DFT results

[RPBE on rescaled rev-vdW-DF2 geometries] Si replacing one Ni atom at a depth of 0.7 Å in Ni-terminated δ-Ni2Si(100), cell edges b₀ < a₀ < c₀ (remark: the same calculation in rev-vdW-DF2 missed its lab check on pure metals; the clean slab may be magnetic): substitution energy (Si taken from solid Si, Ni returned to ferromagnetic solid Ni) = 0.32 eV
[r2SCAN+rVV10 on rescaled rev-vdW-DF2 geometries] Zr in place of one Co atom 0.7 Å below the Si-terminated CoSi2(111) surface (remark: the same calculation in rev-vdW-DF2 missed its lab check on pure metals; the thin clean slab is slightly more stable with its upper planes slid): substitution energy (Zr taken from solid Zr, Co returned to ferromagnetic solid Co) = 0.69 eV
[RPBE on rescaled rev-vdW-DF2 geometries] single indium atom substituted into the iridium lattice 1.8 Å beneath the (100) face (remark: the same calculation in rev-vdW-DF2 missed its lab check on pure metals; the real surface reconstructs, unlike this one): substitution energy (In taken from gaseous InH3 minus 3/2 H2, Ir returned to solid Ir) = -0.84 eV, segregation energy (from the like site 3.8 Å deep, negative if this site is favored) = 0.15 eV
[BEEF-vdW on rescaled rev-vdW-DF2 geometries] Al in place of one Ru atom in the top plane of the stepped Ru(10-15) surface (remark: the same calculation in rev-vdW-DF2 missed its lab check on pure metals): substitution energy (Al taken from solid Al, Ru returned to solid Ru) = -1.82 eV, segregation energy (from the like site 3.9 Å deep, negative if this site is favored) = -1.02 eV
[RPBE on rescaled rev-vdW-DF2 geometries] Si-terminated C54-TiSi2(111) surface with one Si atom at 0.6 Å depth replaced by Ta, indexed with a < b < c (remark: the same calculation in rev-vdW-DF2 missed its lab check on pure metals; the clean surface is partly reconstructed): substitution energy (Ta taken from solid Ta, Si returned to solid Si) = 2.23 eV, segregation energy (from the like site 4.4 Å deep, negative if this site is favored) = 0.74 eV
[rev-vdW-DF2] W in place of one Rh atom 4.5 Å below the stepped Rh(211) surface (remark: this method missed its lab check on pure metals): substitution energy (W taken from solid W, Rh returned to solid Rh) = -0.92 eV
[rev-vdW-DF2] Hf-substituted hexagonal MoSi2(10-11) (one Mo site, 2.4 Å below the Si-terminated surface) (remark: this method missed its lab check on pure metals): substitution energy (Hf taken from solid Hf, Mo returned to solid Mo) = 0.39 eV, segregation energy (from the like site 4.6 Å deep, negative if this site is favored) = 0.23 eV
[BEEF-vdW on rescaled rev-vdW-DF2 geometries] NiSi(010) slab with one W atom substituted at the Ni site 1.6 Å below its Ni/Si-terminated surface, cell edges b₀ < a₀ < c₀ (remark: the same calculation in rev-vdW-DF2 missed its lab check on pure metals): substitution energy (W taken from solid W, Ni returned to ferromagnetic solid Ni) = 1.48 eV, segregation energy (from the like site 5.0 Å deep, negative if this site is favored) = -0.61 eV
[RPBE on rescaled rev-vdW-DF2 geometries] Al-terminated Al3Ti(110) slab with Ta substituted at one Al site 5.4 Å below the surface (remark: the same calculation in rev-vdW-DF2 missed its lab check on pure metals): substitution energy (Ta taken from solid Ta, Al returned to solid Al) = 1.20 eV
[BEEF-vdW on rescaled rev-vdW-DF2 geometries] single gallium atom substituted into the copper lattice 3.7 Å beneath the (110) face (remark: the same calculation in rev-vdW-DF2 missed its lab check on pure metals): substitution energy (Ga taken from gaseous GaH3 minus 3/2 H2, Cu returned to solid Cu) = -1.68 eV
[rev-vdW-DF2] Si-terminated NbSi2(10-12) slab with B substituted at one Si site 1.9 Å below the surface (remark: this method missed its lab check on pure metals): substitution energy (B taken from gaseous BH3 minus 3/2 H2, Si returned to solid Si) = 0.32 eV, segregation energy (from the like site 4.1 Å deep, negative if this site is favored) = -0.27 eV
[rev-vdW-DF2] single titanium atom substituted into the molybdenum lattice 3.0 Å beneath the (100) face (remark: this method missed its lab check on pure metals): substitution energy (Ti taken from solid Ti, Mo returned to solid Mo) = -0.90 eV, segregation energy (from the like site 4.6 Å deep, negative if this site is favored) = -0.33 eV
[RPBE on rescaled rev-vdW-DF2 geometries] Al-terminated RuAl(100) slab with S substituted at one Al site 2.8 Å below the surface (remark: the same calculation in rev-vdW-DF2 missed its lab check on pure metals): substitution energy (S taken from gaseous H2S minus H2, Al returned to solid Al) = 2.39 eV, segregation energy (from the like site 5.8 Å deep, negative if this site is favored) = 0.38 eV
[BEEF-vdW on rescaled rev-vdW-DF2 geometries] F_Al defect 2.7 Å beneath the Al-terminated (110) surface of γ-TiAl, planes indexed using the cell with four atoms, the fluorine atom shifts off its site when relaxed (remark: the same calculation in rev-vdW-DF2 missed its lab check on pure metals): substitution energy (F taken from gaseous HF minus ½ H2, Al returned to solid Al) = 1.74 eV, segregation energy (from the like site 5.5 Å deep, negative if this site is favored) = -0.09 eV
[r2SCAN+rVV10 on rescaled rev-vdW-DF2 geometries] C in place of one Si atom 4.2 Å below the Si-terminated MnP-type RhSi(011) surface, axes b < a < c (remark: the same calculation in rev-vdW-DF2 missed its lab check on pure metals): substitution energy (C taken from gaseous CH4 minus 2 H2, Si returned to solid Si) = 5.28 eV
[BEEF-vdW on rescaled rev-vdW-DF2 geometries] Al in place of one Rh atom 4.3 Å below the Al/Rh-terminated RhAl(110) surface (remark: the same calculation in rev-vdW-DF2 missed its lab check on pure metals; run without spin, though it may be magnetic): substitution energy (Al taken from solid Al, Rh returned to solid Rh) = 2.65 eV